{"compound": "monoclinic HfO2", "space_group": "P21/c", "system": "Y on Hf's site next to interstitial Li, charge 0", "method": "DFT (r2SCAN)", "O Bader charge (one atom, 4.2 Å from the defect center) [e]": -1.31, "Hf Bader charge (one atom, 4.6 Å from the defect center) [e]": 2.62, "O Bader charge (one atom, 6.4 Å from the defect center) [e]": -1.35}
{"compound": "α-quartz SiO2", "space_group": "P3221", "system": "F on O's site next to Mg on Si's site, net spin 1 μB at charge 0 and 0 μB at charge -1", "method": "HISS", "remark": "this method missed its lab check", "acceptor ionization energy (0/1−) [eV]": 2.56, "(0/1−) acceptor level below the conduction band [eV]": 6.41}